tetragonal NpPd$_{2}$Ge$_{2}$ in I4/mmm, no. 139 by r²SCAN -> mean Bader basin volume (Np) 21.8 Å³, mean Bader basin volume (Pd) 18.6 Å³, mean Bader basin volume (Ge) 17.4 Å³
tetragonal HfNi$_{2}$Ir in P4/mmm, no. 123 by r²SCAN -> mean Bader basin volume (Hf) 11.6 Å³, mean Bader basin volume (Ni) 12.1 Å³, mean Bader basin volume (Ir) 18.8 Å³
RaY2Si2S8 in Cc by r²SCAN -> mean Bader basin volume (Ra) 30.5 Å³, mean Bader basin volume (Y) 15.3 Å³, mean Bader basin volume (Si) 5.5 Å³, mean Bader basin volume (S) 30.5 Å³
trigonal GeP in P$\bar{3}$m1, no. 164 by r2SCAN+rVV10 -> mean Bader basin volume (Ge) 17.4 Å³, mean Bader basin volume (P) 21.7 Å³
monoclinic Y$_{4}$Ni$_{2}$Ru in C2/m, no. 12 by r²SCAN -> mean Bader basin volume (Y) 17.8 Å³, mean Bader basin volume (Ni) 26.5 Å³, mean Bader basin volume (Ru) 32.4 Å³
orthorhombic Sr$_{3}$LaCu$_{2}$O$_{8}$ in Amm2, no. 38 by r²SCAN -> mean Bader basin volume (Sr) 15.8 Å³, mean Bader basin volume (La) 18.2 Å³, mean Bader basin volume (Cu) 7.1 Å³, mean Bader basin volume (O) 12.8 Å³
rhombohedral KPaS$_{2}$ in R$\bar{3}$m, no. 166 by r2SCAN+rVV10 -> mean Bader basin volume (K) 20.3 Å³, mean Bader basin volume (Pa) 21.6 Å³, mean Bader basin volume (S) 30.4 Å³
K5OIBr2 in Immm by r2SCAN+rVV10 -> mean Bader basin volume (K) 22.2 Å³, mean Bader basin volume (O) 20.0 Å³, mean Bader basin volume (I) 63.5 Å³, mean Bader basin volume (Br) 47.8 Å³
Y2Zn3Ga4Al in P-4m2 by r²SCAN -> mean Bader basin volume (Y) 16.8 Å³, mean Bader basin volume (Zn) 17.2 Å³, mean Bader basin volume (Ga) 21.2 Å³, mean Bader basin volume (Al) 11.0 Å³
FeNi2Cu in P4/mmm by r²SCAN -> mean Bader basin volume (Fe) 10.4 Å³, mean Bader basin volume (Ni) 11.4 Å³, mean Bader basin volume (Cu) 11.0 Å³
monoclinic Ca$_{4}$RhPd in C2/c, no. 15 by r²SCAN -> mean Bader basin volume (Ca) 18.1 Å³, mean Bader basin volume (Rh) 40.3 Å³, mean Bader basin volume (Pd) 52.0 Å³
hexagonal Y$_{2}$RhAl$_{3}$ in P6$_{3}$/mmc, no. 194 by r²SCAN -> mean Bader basin volume (Y) 16.2 Å³, mean Bader basin volume (Rh) 31.1 Å³, mean Bader basin volume (Al) 17.3 Å³